MgO, (110) film, about 12 Å thick
functional: DFT-PBEsol
E_vac − E_VBM: 4.67 eV

SnPt2S6 in C2/m, 2D sheet, 2L
functional: r2SCAN+rVV10
E_vac − E_VBM: 6.39 eV

SnSi3 in Cmcm, (001) surface, 8.0 Å film, hydrogen-capped
functional: DFT (LDA)
E_vac − E_VBM: 4.80 eV

ordered GaSe0.5S0.5 in P3m1, 2D sheet, 2L
functional: PBE+D3
remark: doubtful
E_vac − E_VBM: 5.92 eV

Na2PS3(110) in C2/m, t_film = 16.7 Å
functional: LAK
E_vac − E_VBM: 5.34 eV

SiO2 in I-4, (110) surface, 12.5 Å film
functional: HSE06@PBE
E_vac − E_VBM: 9.51 eV
experiment: SiO2 (amorphous): ionisation energy = 9.4 eV

CdCl2 in R-3m, 2D sheet, 3L
functional: PBE+D3(BJ)
E_vac − E_VBM: 7.96 eV

galena (PbS) in Fm-3m, (001)-oriented surface, t_film = 12.0 Å
functional: DFT-PBEsol
E_vac − E_VBM: 4.48 eV
experiment: PbS (Fm-3m): ionisation energy = 5 eV (photoemission threshold)

ordered Sn0.5Ge0.5S2 in P2/m, 2D sheet, 2L
functional: PBE+D3(BJ)
E_vac − E_VBM: 6.44 eV

A-type Lu2O3 in P-3m1, (10-11) surface, 8.1 Å film
functional: DFT-r2SCAN
E_vac − E_VBM: 5.72 eV

Si2CN4(100) in Aea2, t_film = 8.3 Å
functional: PBE0@PBE
E_vac − E_VBM: 7.77 eV

B2NP(11-20) in R3m, t_film = 5.8 Å
functional: DFT-PBE
E_vac − E_VBM: 5.38 eV

diamond cubic Si(111) in Fd-3m, 12.6 Å slab, dangling bonds saturated with H
functional: HSEsol
E_vac − E_VBM: 5.17 eV

GeSi2N4(010) in P2_1/m, t_film = 4.5 Å
functional: DFT-PBE
E_vac − E_VBM: 5.92 eV

chalcopyrite CuGaSe2(110) in I-42d, t_film = 9.9 Å
functional: DFT-HSE06
E_vac − E_VBM: 5.87 eV

ordered Cs0.5Rb0.5Cl(10-10) in P-3m1, t_film = 12.0 Å
functional: HSE06@PBE
E_vac − E_VBM: 7.28 eV

Cr3AlO4Cl4, 2D sheet
functional: DFT-PBEsol
E_vac − E_VBM: 5.59 eV

BAs in Fmm2, 2D sheet, 2L
functional: DFT-r2SCAN
remark: doubtful: the cell's symmetry or starting geometry may have kept it from a lower structure
E_vac − E_VBM: 4.99 eV

AlBN2(11-20) in R3m, t_film = 7.2 Å
functional: DFT-PBEsol
E_vac − E_VBM: 4.90 eV

ordered Hg0.5Zn0.5S(11-20) in R3m, t_film = 4.0 Å
functional: DFT-PBE
E_vac − E_VBM: 5.95 eV

ordered Sc0.6In0.4N(010) in Immm, t_film = 6.9 Å
functional: DFT-PBEsol
E_vac − E_VBM: 4.09 eV

ordered TaAs0.5P0.5(11-20) in P-6m2, t_film = 6.6 Å
functional: DFT-r2SCAN
E_vac − E_VBM: 4.55 eV

Cs3BrI2(100) in Cmmm, t_film = 12.6 Å
functional: PBE0@PBE
E_vac − E_VBM: 5.88 eV

BiSbSeTe2 in R3m, 2D sheet, 3L
functional: optB88-vdW
remark: doubtful
E_vac − E_VBM: 3.63 eV